Calculated properties

InP, Pd substitutional on In by HSE → distance from the Pd atom to its nearest neighbour, P (charge -2) 2.36 Å, displacement of the Pd atom from the lattice site (charge -2) 0.01 Å